Calculated properties

zinc tin phosphide ZnSnP14 in No. 62, N(P), position 8d, fractional coordinates 0.14, 0.05, 0.12, growth limit with the lowest E_form for this defect by r2SCAN with HSE06 band edges => formation energy with Fermi level at valence band top (charge 0) 1.19 eV, formation energy with Fermi level at valence band top (charge -2) 5.43 eV